Calculated properties

According to r²SCAN+rVV10, N-(trimethylsilyl)dimethylamine on clean Ni(111) (adsorbed as the whole molecule, 1.20 per square nanometre) has a shortest interfacial N-Ni bond, adsorbate N to substrate Ni of 2.20 Å, a largest change in Si-N bond length on adsorption of 0.079 Å, a largest change in C-N bond length on adsorption of 0.030 Å and a largest change in Si-C bond length on adsorption of -0.011 Å. At the rev-vdW-DF2 level, SiF$_{2}$N(CH$_{3}$)$_{2}$* on the Ni-terminated δ-Ni$_{2}$Si(100) surface (axes b < a < c) shows a nearest-neighbour N_ads–Ni_surf distance of 2.02 Å, a nearest-neighbour Si_ads–Ni_surf distance of 2.21 Å, an intra-adsorbate C–N bond length of 1.48 Å, an intra-adsorbate N–Si bond length of 1.82 Å and an intra-adsorbate Si–F bond length of 1.62 Å.